Calculated properties

Q: What does HSE06 on r2SCAN geometries give for a Ga atom (bonded to 4 O at 1.82 to 1.87 Å) in amorphous In-Ga-Zn oxide (In:Ga:Zn = 1:4:1) (defect-free, quenched sample 5) (remark: such values missed their lab check; a learned potential made the glass)?
A: The gallium-71 quadrupolar coupling C_Q is 21.3 MHz.

Task: estimate the PBEsol at r2SCAN's lattice result for a complex of B incorporated on the C sublattice and Al incorporated on the Si sublattice (BC–AlSi) in 4H-carborundum (4H polytype, charge +4, C3v symmetry, local vibrational mode: the highest of 2, mostly of atoms other than the defect's B, 2-fold degenerate, in a phonon gap) (remark: its lab check passed, but had no case like this).
Answer: harmonic wavenumber 682 1/cm

Task: estimate the HSE06 on r2SCAN geometries result for a Ga atom (bonded to 5 O at 1.78 to 2.31 Å) in glassy Ga₂O₃ (defect-free, quenched sample 5) (remark: such values missed their lab check; a learned potential made the glass).
Answer: gallium-71 quadrupolar coupling C_Q -28.8 MHz

Q: What does r2SCAN+rVV10//rev-vdW-DF2 give for the reaction Zr(CH3)(Cp)* → Zr(CH3)* + (Cp)* on Al-terminated D023-ZrAl3(110) (remark: the same calculation in rev-vdW-DF2 missed its lab check)?
A: The activation barrier relative to the adsorbed reactant is 2.63 eV.

Q: What does PBEsol on HSE06 geometries give for C on O's site next to Si on Al's site in α-Al2O3 (R-3c) (charge 0, spin 1/2, about C1 symmetry, nucleus: Al with 5 O at 1.86 to 2.04 Å and 1 C at 2.00 Å, 2.0 Å from the atom with the most spin) (remark: the isotropic part lacks core polarization)?
A: The isotropic component of the aluminum-27 hyperfine interaction is 32.9 MHz and the ²⁷Al anisotropic hyperfine constant b (A∥ = a + 2b) is 4.73 MHz.

Q: What does rev-vdW-DF2 give for CH₃N(CH)CH₂CH₂N(CH₃)CH₃ adsorbed on the (10-11) facet of Ni₂Al₃ with Al as the terminating layer (remark: this method missed its lab check)?
A: The formation energy referenced to gas-phase CH₄, NH₃ and H₂ is 4.52 eV.

Q: What does ωB97M-V/SMD//B3LYP-D4 give for Si–O bond cleavage in Si(OSiH₃)F₂-OSiH₃ (a cluster model of SiO₂) by HF₂⁻ in aqueous solution (6 further explicit waters, etchant at 1 mol/L, associative path) (remark: this method missed its lab check; in ωB97M-V/SMD it lies below a neighboring minimum, so is no barrier from that side)?
A: The ΔG(separated reactants → H-transfer TS3) at 25 °C is -4.5 kJ mol⁻¹.

Q: What does HSE06 at r2SCAN's lattice give for N on O's site in MgO (Fm-3m) (charge +4, Cs symmetry, local vibrational mode: the 3rd highest of 4, mainly a stretch of Mg-N) (remark: its lab check passed, but had no case like this; may lie within the host's longitudinal optical band)?
A: The harmonic wavenumber is 735 1/cm.

Q: What does r2SCAN+rVV10 give for a Si atom (in a molecule with no bond to the surface; bonded to 2 C and 2 Cl) of intact adsorbed SiMe2Cl2 on amorphous SiO2 with 4.1 OH per nm² (coverage 0.69 per nm²) (remark: one small patch, and a learned potential made the glass; the surface is metastable, as it has a lower form)?
A: The bond distance R(Si–C) is 1.84 angstrom, the minimum Si–Cl bond length is 2.07 angstrom, the longest Si–Cl bond length is 2.09 angstrom and the height along the surface normal, measured from the adsorbate-free slab's topmost heavy atom is 0.1 angstrom.

Task: estimate the r2SCAN with HSE06 band edges result for the Ru interstitial (Ruᵢ) in silicon carbodiimide nitride (Aea2) (remark: a lower state may be missing; less sure for a partly filled d or f shell; an unsure finite-size correction; the carriers may be the host's own; a charge may not be stable; the host's gap may be too narrow).
Answer: charge-state transition level (2-/3-) referenced to the VBM 4.97 eV, charge-state transition level (2-/3-) under the CBM 0.81 eV, charge-state transition level (3-/4-) referenced to the VBM 5.40 eV and charge-state transition level (3-/4-) under the CBM 0.37 eV

Task: estimate the LDA on r2SCAN+rVV10 geometries result for a vacuum-separated HfO₂ (100) slab containing 6 cation planes and constructed from the non-centrosymmetric orthorhombic structure (space group Pca2_1) (polar axis c, with 2 H2O taken up on each face per 25 Å² cell) (remark: the same calculation in r2SCAN+rVV10 missed its lab check; the bare film is only metastable).
Answer: E_ads per H₂O on the clean slab (negative if exothermic) -1.888 eV

Q: What does r2SCAN+rVV10 give for the reaction Ti-O + H2S → Ti-SH + H-O of one molecule with one Ti-O bond in TiO₂ with an amorphous structure (at one 2.08 Å bond picked for a low transition state and for a low product, with the attacked Ti bonded to 5 O, and the leaving O to 2 Ti at an angle of 143° to the bond, at the transition state) (remark: a learned potential made the glass; other bonds change too; the attacked bond doesn't fully break)?
A: The net Bader charge of the titanium atom under attack is 2.29 e, the q_Bader(leaving O) is -1.10 e, the partial charge (Bader) on the molecule's S is -0.40 e and the transferred-H Bader charge is 0.35 e.

Task: estimate the rev-vdW-DF2 result for the band of the Hf-N stretch of N bonded to two C and Hf (mixed with the rock of CH3 bonded to C; 3 modes per cell) at the reacting site after the step Si-H* + Hf(NEtMe)4 → Si-Hf(NEtMe)3* + HNEtMe on Si(100)-(2×1) with the dangling bond of each dimer atom saturated by H (1.2 nm² cell) (remark: the product may have lower forms).
Answer: mean bond distance of the stretching bonds 2.017 angstrom

Task: estimate the r2SCAN result for an isolated 1.13 nm thick (11-20) slab of molybdenum monophosphide (P-6m2) (7 atomic layers, with 5.6 F atoms/nm² adsorbed in an ordered layer on the top face) (remark: not checked against measurements; magnetic here, unlike the bulk, perhaps spuriously).
Answer: [E(slab + n F) − E(slab) − (n/2) E(F₂)]/n without ZPE -4.21 eV

Task: estimate the CCSD(T)//ωB97X-D3(BJ) result for the gas-phase dissociation AuMe(PMe3) → Au(PMe3) + CH3 (remark: not checked against measurements).
Answer: bond dissociation energy at 0 K 3.25 eV

Task: estimate the HSE06 result for Pd incorporated on the Ga sublattice (PdGa) in CuAu-type GaInAs₂ (an ordered alloy, in its lowest form at each charge) (remark: the spin is unsure; a charge isn't stable at this strain; not checked against measurements).
Answer: change in defect formation energy at -2% biaxial strain in the (001) plane for charge state +1, with the Fermi level at the VBM 176 meV, change in defect formation energy at +2% biaxial strain in the (001) plane for charge state +1, with the Fermi level at the VBM -143 meV and formation energy at -1% strain under uniaxial stress along [100] (tetragonal axes) relative to the unstrained crystal, charge state +1, energetically most favourable orientation, Fermi level at the valence band maximum 13 meV

Q: What does HSE06 give for a complex of Mn incorporated on the Ga sublattice and B incorporated on the Ga sublattice (MnGa–BGa) in α-gallium(III) nitride (charge +1, spin 3/2, about C1 symmetry, nucleus: Ga with 4 N at 1.93 to 2.00 Å, 3.11 Å from the atom with the most spin) (remark: the isotropic part lacks core polarization)?
A: The gallium-69 hyperfine parameter along the principal axis of weakest coupling is 18.7 MHz, the ⁶⁹Ga principal hyperfine coupling constant (second largest in magnitude) is 19.2 MHz and the ⁶⁹Ga principal hyperfine coupling constant (largest in magnitude) is 23.0 MHz.

Task: estimate the RPBE + transition-state theory with a kT/h prefactor result for a near-interface Si-O bond (regular, non-defective) in the SiO₂/Si₀.₇₅Ge₀.₂₅(001) stack, Si₀.₇₅Ge₀.₂₅ strained to Si (0.6 Å into the Si0.75Ge0.25 from interface 1, total charge 0, reaction: Si-O + NH3 → Si-NH2 + H-O) (remark: one path at one site in one model; the bonds that change differ from those named; not checked against measurements).
Answer: log10 kf (kf in s⁻¹, ZPE-corrected) at 125 °C -7.7 and log10 kf (kf in s⁻¹, ZPE-corrected) at 400 °C 1.0

Q: What does r2SCAN ΔSCF on r2SCAN+rVV10 geometries give for a surface Si atom (bonded to O and 2 N, and to O of the adsorbate; 1.9 Å below the adsorbate-free surface's top heavy atom) beside adsorbed atomic O on amorphous Si₂N₂O surface bearing 1.7 NH₂, 3.4 OH and 3.4 NH nm⁻² (coverage 0.85 per nm²) (remark: its lab check passed, but had no case like this; one small patch, and a learned potential made the glass; the surface is metastable, as it has a lower form; a bond of the surface opens)?
A: The Si 2p3/2 binding energy (referenced to the vacuum level of the adsorbate-free surface, calibrated to one measured line) is 106.93 eV, the Si 2p3/2 core-level shift with respect to the substrate line is 0.27 eV, the initial-state Si 2p3/2 chemical shift referenced to the substrate signal is 0.02 eV and the core-hole screening contribution to the Si 2p3/2 BE shift relative to the substrate signal is 0.25 eV.

Q: What does r2SCAN+rVV10 give for the reaction C(CH3)3* → H* + CH2C(CH3)2(g) (β-hydride elimination; the group's β H atom goes to a surface P atom that is bonded to its site) at two bonded surface atoms (In-C(CH3)3 and bare P) on otherwise clean InP(110) surface (1.47 nm² cell) (remark: not checked against measurements)?
A: The reaction energy with products at infinite separation is 1.11 eV.

Task: estimate the LAK ΔSCF on r2SCAN geometries result for a metal with a share of the trapped electrons at an O vacancy (charge 0) in a-InGaZnO (In:Ga:Zn = 1:2:1) (remark: not checked against measurements; a learned potential made the glass; some sites include a lasting rearrangement of the glass).
Answer: ΔEB(Ga 2p) relative to the Ga average in the defect-free film (mean of 38 sites where the atom is Ga) -0.35 eV, min. ΔBE(Ga 2p) (38 Ga sites, vs. mean Ga BE of the defect-free film) -0.81 eV, XPS binding-energy shift of Ga 2p from the gallium average in the defect-free film (highest value among 38 sites where the probed atom is Ga) 0.08 eV, 1σ of the Ga 2p CLS (N = 38 sites with Ga as that atom) 0.24 eV, mean Ga 2p binding energy of the 35 sites bound to 3 O minus that of all Ga atoms in the defect-free film -0.35 eV and mean Ga 2p binding energy of the 3 sites bound to 4 O minus that of all Ga atoms in the defect-free film -0.35 eV

Task: estimate the PBE0-D3(BJ)/SMD//B3LYP-D4 with 12 explicit outer waters result for the aqueous half-reaction [WO2F2(H2O)2] + H⁺ + e⁻ ⇌ [WOF2(OH)(H2O)2] (remark: the method's mean absolute error on like measurements is 0.19 V).
Answer: E°_red (vs. SHE) -0.55 V

Task: estimate the binary-encounter-Bethe (BEB) theory on G0W0 levels//ωB97X-D3(BJ) result for gaseous BCl2(OSiH3) (name: dichloro(siloxy)borane) (remark: not checked against measurements).
Answer: total ionisation cross section σ_ion for 12 eV electrons 0.0220 Å², total ionisation cross section σ_ion for 15 eV electrons 1.39 Å², total ionisation cross section σ_ion for 20 eV electrons 4.60 Å², total ionisation cross section σ_ion for 30 eV electrons 9.23 Å², total ionisation cross section σ_ion for 50 eV electrons 12.9 Å² and total ionisation cross section σ_ion for 70 eV electrons 13.7 Å²

Task: estimate the r2SCAN result for fluorine-doped anatase TiO₂ (I41/amd), 0.781% O-site substitution, 4.6×10²⁰ cm⁻³ (periodic array of neutral dopants, at the undoped r2SCAN lattice, no spin-orbit coupling) (remark: the same calculation in HSE06 missed its lab check).
Answer: electron optical mass parallel to c for the rigid-band host at equal carrier concentration 5.09 m₀ and optical effective mass perpendicular to the c axis (undoped host, rigid bands, same electron concentration) 0.541 m₀